First-principles data

HISS predicts that a N$_\text{i}$ center in m-HfO$_{2}$ (M$_{tot}$ = 0 μ_B at q = +1, M$_{tot}$ = 1 μ_B at q = 0, metastable state at q = +1) (remark: a lower electronic state was found; such values missed their lab check) has a vertical photoionisation energy for electron release from charge state 0 of 6.06 eV.